Formula  Symmetry  Case  Theory  Remark  Result  experimental value
ZrIr₂Li  #123  using the ZrIr₂Zn cell parameters  r2SCAN  -  c-axis resistivity–mean free path product 21.29 10⁻¹⁶ Ω m²  -
InAsO₄  #141  -  r2SCAN  -  enthalpy of formation -1.59 eV/atom  InAsO4 (phase not stated): formation enthalpy -233.8 kcal/mol (298 K)
CdZnSi2Sb3P  P1  -  r2SCAN+SOC  -  volume 26.4 A^3/atom  -
Lu2TeS  R3m  -  LDA  doubtful: the average over energy may be far from the value at the Fermi level itself, and can even change the other way  mean density of states in a window of roughly ±0.2 eV centred on EF 0.162 states/eV per atom  -
CdSiN2  I-42d  -  optB88-vdW  -  volume 12.1 A^3/atom  -
D03 Fe₃Ga  -  -  HISS  -  calculated band gap 0.00 eV  -
YSc₂In₂N₅  #139  -  SevenNet-0 (machine-learned potential)  without LO-TO splitting  highest optical phonon frequency at Γ 538 cm⁻¹  -
GaAl₅N₆  #156  uniaxial strain ε = -2% along [0001]  TASK  -  calculated Eg^dir 4.801 eV  -
Nb  #229  -  PBEsol  -  ρ(300 K) 16.4 μΩ-cm  resistivity 13 μΩ cm (bcc, 293 K)
PtNi₂Ga  #119  -  LDA (VWN)  -  net magnetization 0.00 μB/atom  -
Ba2AlNbO6  Fm-3m  +2.4% uniaxial strain along [111]  rMS-RPBEl  -  calculated band gap 3.15 eV  -
CdPbSeTe  #156  external pressure of 3 GPa  rVV10  -  volume 31.9 A^3/atom  -
PbLa₂SnO₆  #146  -  LDA  without LO-TO splitting  highest optical phonon frequency at Γ 561 cm⁻¹  -
MgScAlS₄  #74  -  r2SCAN  -  crystallographic density Dx 2.665 g cm⁻³; avg. NN distance rNN 2.361 Å; lattice parameter a 7.320 Å; b-axis lattice constant 7.351 Å; c 10.40 Å; ⟨d⟩ from the Al site to its 4 NNs 2.285 Å  -
InSbTe₃  #160  +4.5% shear, axes [11̄00] and [0001]  HSE06+D3(BJ)  -  calculated band gap 0.20 eV  -
B₂Al₄P₅As  #156  -  r2SCANh  -  calculated Eg^dir 1.563 eV  -
pyrite-type SiAs₂  #205  -  r2SCAN  -  bulk elastic modulus 90 GPa  -
AlInS₂Se  #9  -  r2SCAN  -  average nearest-neighbor distance around In (CN = 4) 2.526 Å; average nearest-neighbor distance around Al (CN = 4) 2.307 Å  -
Nb₂Pd  #140  -  r2SCAN+D3(BJ)-ATM  -  enthalpy of formation -0.08 eV/atom  -
ordered ScP₀.₅Sb₀.₅  #123  -  TM  -  mean density of states in a window of roughly ±0.2 eV centred on EF 0.130 states/eV per atom  -
K₆B₂SbAsP₂  #1  -  PBEsol  -  static relative permittivity 10.2  -
CsZn₂GaSe₄  #23  -  r2SCAN  -  crystallographic density Dx 4.312 g cm⁻³; avg. NN distance rNN 2.469 Å; lattice parameter a 6.396 Å; b-axis lattice constant 8.469 Å; c 9.231 Å; ⟨d⟩ from the Zn site to its 2 NNs 2.281 Å  -
TiTaCu₂  #225  -  LDA  -  volume 13.9 A^3/atom  -
Zr₂P₂O  #12  ε_biax = -1% in the (100) plane  SG4  -  volume 17.7 A^3/atom  -